Calculated properties

crystal & space group & case & method & remark & result \\
\hline
clean GaN(10$\bar{1}$0) slab & - & surface Ga atom (bonded to 3 N, and to O of the adsorbate; level with the adsorbate-free surface's top heavy atom; Ga-N 1.87 to 1.95 Å, Ga-adsorbate O 2.16 Å) beside intact adsorbed CO2, surface concentration Γ = 1.01 nm⁻² & HSE06 ΔSCF on r2SCAN+rVV10 geometries & its lab check passed, but had no case like this & Ga 2p3/2 CLS relative to the substrate component 0.62 eV \\
the gas-phase abstraction Ru(MeCp)2 + CH3 → Ru(cyclo[C(CH2)CHCHCHCH])(MeCp) + CH4 & - & - & transition-state theory with Eckart tunneling on r2SCAN-D4//ωB97X-D3(BJ) & not checked against measurements & log10 k$_{HPL}$ at 100 °C (k in cm³/molecule/s) -15.4; log10 k$_{HPL}$ at 200 °C (k in cm³/molecule/s) -14.9; log10 k$_{HPL}$ at 300 °C (k in cm³/molecule/s) -14.6; log10 k$_{HPL}$ at 400 °C (k in cm³/molecule/s) -14.3 \\
ZnO & - & Zn-site Cu complexed with O-site N, ground-state configuration in each charge state & DFT (r2SCAN) & not checked against measurements & lowest principal elastic dipole moment at charge 0 (positive sign: defect expands the lattice) -2.2 eV; intermediate eigenvalue of the elastic dipole tensor in charge state 0 (positive for lattice expansion) -1.3 eV; highest principal component of the elastic dipole tensor, P$_{max}$ (charge state 0, positive for expansion of the host) 1.0 eV \\
amorphous gallium-zinc oxide (2:1 Ga:Zn) & - & Ga atom (bonded to 4 O; 3.16 Å from the defect) at interstitial H (charge -1; as a hydroxyl; nearest metals Zn at 2.3 Å, Ga at 2.4 Å, Zn at 2.9 Å, Ga at 2.9 Å and Ga at 3.1 Å) & LAK on r2SCAN geometries & such values missed their lab check; a learned potential made the glass; metals trap two of the electrons; includes a lasting rearrangement of the glass & NQCC C_Q for Ga-71 -11.1 MHz \\
a-InGaZnO (In:Ga:Zn = 10:1:1) & - & In atom (with a share of the trapped electrons; neighbours O at 2.09, 2.19 and 2.26 Å; nearest metal Ga at 2.71 Å; 2.02 Å from the defect) at an O vacancy holding one H (charge -1; as H on metal; the missing O was bonded to 4 In; nearest metals In at 2.0 Å, In at 2.5 Å, In at 2.5 Å, Ga at 2.7 Å and In at 3.2 Å) & DFT (r2SCAN) & such values missed their lab check, which had only other elements; a learned potential made the glass; it may ionize in a larger cell; metals trap two of the electrons, and in HSE06 such forms are almost never as stable as charge +1; includes a lasting rearrangement of the glass & ¹¹⁵In nuclear quadrupole coupling constant (C_Q) -304 MHz; η (EFG) 0.63 \\
the transition state of the gas-phase protolysis SiClI(CH3)2 + HI → SiClI2CH3 + CH4 & - & singlet path & ωB97X-D3(BJ) & - & length of the Si-C bond being cleaved 2.15 angstrom; Mayer bond order of the breaking Si–C bond 0.61; length of the H-I bond being cleaved 2.14 angstrom; Mayer bond order of the breaking H–I bond 0.34; forming Si–I bond length 3.04 angstrom; forming-bond Si-I Mayer BO 0.42 \\
amorphous HfO2 on amorphous InGa3Zn2O8 & - & O atom (bonded to 1 Ga at 1.86 Å, 1 Hf at 2.08 Å and 1 In at 2.12 Å; 2.1 Å from the defect's centre; 1.8 Å into the amorphous InGa3Zn2O8 from the interface) at a Ga vacancy with added 3 H (charge +3; spin moment 1 μB; 2.4 Å into the amorphous InGa3Zn2O8 from the interface) in a stack & PBEsol ΔSCF on HSE06 geometries & atoms' shifts narrowly missed their lab check; one small model of the interface; the mean of any spin-split line; includes a wider rearrangement of the stack; an unsure alignment; atoms move off their sites & O 1s CLS vs. mean BE inside defect-free a-InGa$_{3}$Zn$_{2}$O$_{8}$ 0.64 eV \\
Zn/Si co-substituted wurtzite AlN with cation-site fractions of 16.7% Zn and 16.7% Si & - & (0001) film, equibiaxial strain -1%, one SQS realization, cell contents Al$_{32}$Zn$_{8}$Si$_{8}$N$_{48}$ & r2SCAN+rVV10 & - & mean Bader charge on Si atoms 3.15 e \\
an α-In2Se3-type monolayer of Ga2Se3 & - & at -4% biaxial strain, uniform polarization reversal at fixed lattice, at the transition state & r2SCAN+rVV10 & not checked against measurements & distance from 5-fold coordinated gallium to the nearest selenium atom 2.33 angstrom; longest Ga-Se distance for 5-coordinate Ga 3.41 angstrom \\
amorphous InGaZnO4 of low density (4.75 g/cm³) & - & O atom (of a hydroxyl; neighbours In at 2.13 Å (which has 5 O), In at 2.14 Å (6 O); H at 0.965 Å; 0.96 Å from the defect) at interstitial H (charge +1; as a hydroxyl; nearest metals In at 2.6 Å, In at 2.7 Å, Zn at 3.0 Å, Zn at 3.6 Å and Zn at 3.8 Å), 1 eV broadening, energy scale calibrated to ZnO's measured peak & r2SCAN with a full core hole & not checked against measurements; a learned potential made the glass & cross section at the 1st of 3 maxima in the O K-edge NEXAFS spectrum 1.78 Mb; σ$_{peak}$ (O K-edge, 2nd of 3 peaks) 0.61 Mb; O K-edge absorption cross section at the 3rd of 3 peaks 0.77 Mb \\
unmodified ZrO$_{2}$($\bar{1}$11) in the monoclinic phase & - & ordered monolayer of the carboxylic acid C12H24O3 (R-COOH → RCOO* + H*, R = 11-hydroxyundecyl, H* on a surface anion), 4.51 × 10¹⁴ molecules/cm², 2 per cell & rev-vdW-DF2 & - & N$_{gauche}$ in the tails 0 per cell; average number of bonds between adsorbate and surface, N$_{b}$ 1.5 per molecule; mean bond length between adsorbate O and surface Zr 2.22 angstrom \\
cubic Pt & Fm$\bar{3}$m & Pt-site P at the (111) ISF & DFT (r2SCAN) & - & phosphorus Bader net charge at the nearest site to the fault plane 0.43 e; relaxation volume far from the fault 1.4 Å^3 \\
GeO$_{2}$ (amorphous) & - & reaction Ge-O + HCl → Ge-Cl + H-O of one molecule with one Ge-O bond, transition state for attack on a representative 1.74 Å Ge–O bond, attacked Ge coordinated by 4 O, leaving O by 2 Ge at 126° to that bond & r2SCAN+rVV10 & a learned potential made the glass; the highest of 2 saddles; the attacked bond doesn't fully break & net Bader charge of the germanium atom under attack 2.43 e; q$_{Bader}$(leaving O) -1.29 e; Bader charge q of the Cl from the incoming molecule -0.62 e; Bader effective charge of the H atom that undergoes transfer 0.68 e \\
(101) surface of α-cristobalite SiO$_{2}$ with 4.9 Q³ silanols per nm² & - & reaction O-H* + O-Zr(NMe2)3* → (O)2Zr(NMe2)2* + HNMe2 (later ligand exchange; following O-H* + Zr(NMe2)4 → O-Zr(NMe2)3* + HNMe2; the grafted Zr is bonded to one O and one OH of the surface), lateral cell size 1.63 nm² & RPBE//r2SCAN+rVV10 & not checked against measurements; the starting surface has a lower form & E(separated products) − E(initial state) -0.93 eV; ΔE$_{rxn}$ to the separated products at the best site found -1.09 eV; reaction energy to the adsorbed products, before desorption -0.78 eV; energy cost of releasing the product molecule from the surface into the gas phase -0.15 eV \\
amorphous indium-zinc oxide (5:1 In:Zn) & - & In atom (neighbours O at 2.10, 2.11, 2.20 and 2.21 Å; H at 1.83 Å; nearest metal Zn at 3.18 Å; 1.83 Å from the defect) at two interstitial H from a split H2 (charge 0; as one H on metal and a hydroxyl; the metals nearest to either H are In at 1.8 Å, Zn at 2.3 Å, Zn at 2.4 Å, In at 2.8 Å and In at 2.8 Å) & LAK ΔSCF on r2SCAN geometries & not checked against measurements; a learned potential made the glass & In 3d core-level binding energy shift relative to the In average in the defect-free film -0.44 eV \\
an O vacancy near the interface of SiO2 on the polar faces of 4H-SiC (model 3) & - & 3.2 Å into the amorphous SiO2 from interface 1, the Si face, (0001), of 4H-SiC against SiO2, at a site bonded to 2 Si & hybrid DFT (HSE06) & one site in one model; one charge is only metastable; this method missed its lab check & trap energy E$_{T}$ − E$_{V}$ for the 0/-1 transition, with respect to the a-SiO$_{2}$ valence band 8.28 eV; energy from the 0/-1 transition level up to the amorphous SiO$_{2}$ CBM -0.81 eV; position of the 0/-2 charge transition level relative to the valence-band maximum of 4H-SiC 4.62 eV; 0/-2 transition level below the CBM of 4H-SiC -1.49 eV; trap energy E$_{T}$ − E$_{V}$ for the 0/-2 transition, with respect to the a-SiO$_{2}$ valence band 7.24 eV; energy from the 0/-2 transition level up to the amorphous SiO$_{2}$ CBM 0.24 eV \\
thermal ALD process Ti(CH$_{3}$CH(CH$_{3}$)O)4 → Si$_{3}$H$_{8}$ for Ti$_{5}$Si$_{3}$ on Ti$_{5}$Si$_{3}$(0001) with mixed Si/Ti termination & - & doses: 10 Pa for 2 s then 100 Pa for 10 s, with 5 s purges & a mean-field microkinetic model on RPBE//rev-vdW-DF2 (worse than guessing on published processes) & this model missed its lab check; the model has no sink for the precursor's carbon, so any that stays limits growth; no growth of Ti5Si3; that may be false, as this functional puts deposition too far uphill & net Si GPC at 400 °C 0.00 atoms/nm²; net Ti GPC at 400 °C 0.00 atoms/nm² \\
wurtzite GaN with Ca on 12.5% of the cation sites and Ge on 12.5% of the cation sites & - & stress-free, one quasi-random Ga36Ca6Ge6N48 cell, single domain & DFT-PBEsol & not checked against measurements & e33 0.85 C m⁻²; e31 -0.39 C m⁻²; e15 -0.31 C m⁻²; clamped-film piezoelectric coefficient e$_{31}$,f -0.67 C m⁻² \\
alpha-Al$_{2}$O$_{3}$ & - & O-site C complexed with Al-site Ga, charge -1, spin 1/2, about C1 symmetry, nucleus: O with 4 Al at 1.86 to 1.96 Å, 2.7 Å from the atom with the most spin, mean of 2 alike & PBEsol on HSE06 geometries & - & isotropic hyperfine interaction with the oxygen-17 nucleus -28.3 MHz; ¹⁷O dipolar hyperfine coupling T (A∥ = a$_{iso}$ + 2T) -6.58 MHz; ¹⁷O C$_{Q}$ 2.18 MHz; spin density integrated over the atom's Voronoi cell 0.046 electrons \\
[Sc(C$_{2}$HO$_{4}$)(H$_{2}$O)$_{5}$]²⁺ complex in water & - & distorted pentagonal bipyramidal, singlet, ligand bound by 2 carboxyl O, protonated at carboxyl O; ligand, in any protonation state: oxalate & ωB97M-V/SMD//B3LYP-D4 with no outer waters & - & lowest Sc–O(carboxyl) Wiberg bond index 0.30; maximum bond order (Wiberg) between Sc and a coordinated carboxyl O 0.43; minimum Sc–water Wiberg bond order 0.33; maximum Sc–OH₂ Wiberg bond index 0.38 \\
bond scission in SiH$_{2}$I$_{2}$* yielding SiHI$_{2}$* + H* on Si-terminated NiSi$_{2}$(111) after adsorption of an additional 15.6 Si atoms nm⁻² & - & lateral cell area: 1.15 nm² & RPBE//rev-vdW-DF2 & a lower path, on which other bonds change too, may exist; only an estimate, as no saddle converged & E$_{TS}$ − E(gas-phase reactant) 0.99 eV \\
Mo((CH3)3CN)2(N(CH3)2)2 adsorbed on Si-terminated tetragonal MoSi2(112) precovered with 4.8 Cl per nm² & - & lateral cell area: 1.65 nm² & r2SCAN+rVV10//rev-vdW-DF2 & the same calculation in rev-vdW-DF2 missed its lab check on clean surfaces; the surface itself rearranges; the layer rearranges into a higher form than its reference, and a lower one may exist; it binds differently on the clean surface & shift in adsorption energy vs. the clean surface (positive if weaker) 1.18 eV \\
a free-standing (111) film of 6 cation layers cut from monoclinic (P21/c) Hf0.5Zr0.5O2 & - & Hf and Zr in alternate planes, bare, doped with 1 Si for Hf per 49 Å² cell, dopants in the outermost cation layer & PBEsol on r2SCAN+rVV10 geometries & the same calculation in r2SCAN+rVV10 missed its lab check; includes a lasting rearrangement of the host & energy of segregation from the middle of the slab (negative if exothermic) -1.785 eV per Si \\
the reaction AlCl3* → AlCl2* + Cl* on Al/Ni-terminated NiAl(110) precovered with 3.7 (Cp) per nm² & - & 1.64 nm² cell & rev-vdW-DF2 & this method missed its lab check on clean surfaces' barriers; an adsorbed state may be short-lived; the saddle has no imaginary mode on a rigid slab & E$_{TS}$ − E$_{IS}$, with the adsorbed reactant as initial state 1.17 eV \\
2H-MoTe$_{2}$:Sb (P63/mmc, [Sb] = 2.6×10²⁰ cm⁻³, 1% of Te sites) & - & layered bulk crystal, periodic neutral dopants, pristine r2SCAN+rVV10 cell, no SOC & TASK on r2SCAN+rVV10 geometries & the same calculation in HSE06 missed its lab check & calculated change in E$_{g}$ on adding as many holes to the undoped host in jellium 0.002 eV \\
HfZrO4 & Pc & Al on Zr's site next to Y on Hf's site, polar orthorhombic phase, Hf and Zr in alternate (001) planes, charge -2 & DFT (r2SCAN) & such values missed their lab check & O 1s binding energy shift relative to defect-free bulk in the initial-state approximation (single atom 4.1 Å from the defect centre) -0.52 eV \\
Mg-Si co-doped h-BN-like AlN (16.7% Mg, 16.7% Si of cation sites), constrained to be planar & - & ε$_{xx}$ = ε$_{yy}$ = 0% referred to the wurtzite phase's (0001) plane, one SQS realization, Al$_{32}$Mg$_{8}$Si$_{8}$N$_{48}$ & r2SCAN+rVV10 & - & unit-cell volume per cation site 18.69 Å^3; c/a 1.426; mean in-plane stress (tensile positive) -30.1 GPa \\
bare Si$_{0.5}$Ge$_{0.5}$(001)-2×1 & - & band of the Si-C stretch of CH3 bonded to Si (mixed with the wag of SiH2 bonded to C and Si; one mode per cell) at the reacting site after the step SiH3CH3(g) → SiH2CH3* + H* (at the two atoms of one dimer (bare Si and bare Si)), A$_{cell}$ = 2.5 nm² & DFT-PBEsol & not checked against measurements; the product may have lower forms & integrated IR absorption intensity per cell, polarised along the surface normal 9.9 km/mol \\
amorphous gallium-zinc oxide (1:1 Ga:Zn) & - & O atom (bonded to 2 Ga and 2 Zn; 3.15 Å from the defect) at interstitial H (charge -1; as H on metal; nearest metals Ga at 1.6 Å, Ga at 2.5 Å, Zn at 2.7 Å, Ga at 2.8 Å and Zn at 3.0 Å) & LAK on r2SCAN geometries & such values missed their lab check; a learned potential made the glass; usually not the lowest form at this charge; includes a lasting rearrangement of the glass & C_Q(¹⁷O) -2.63 MHz \\
amorphous indium-zinc oxide (1:2 In:Zn) & - & O atom (bonded to 3 In and 2 Zn; 3.73 Å from the defect) at interstitial H (charge +1; as a hydroxyl; nearest metals Zn at 2.3 Å, In at 2.7 Å, Zn at 2.8 Å, In at 2.9 Å and Zn at 3.0 Å) & DFT (r2SCAN) & such values missed their lab check; a learned potential made the glass; includes a lasting rearrangement of the glass & C_Q(¹⁷O) 2.32 MHz; η (EFG) 0.45 \\
CHCHCCHCHCHCCO/Rh(100) adsorption system & - & - & r2SCAN+rVV10//rev-vdW-DF2 & the same calculation in rev-vdW-DF2 missed its lab check & formation energy (gas-phase references: CH$_{4}$, H$_{2}$O, H$_{2}$) 7.78 eV \\
Σ9 (552)/($\bar{1}$$\bar{1}$2)[1$\bar{1}$0] ATGB in bcc Ta & - & - & DFT (r2SCAN) & this method missed its lab check; may depend on the cell's size & excess energy of the grain boundary per unit area 1.338 J/m²; interfacial excess volume per unit area 0.22 angstrom \\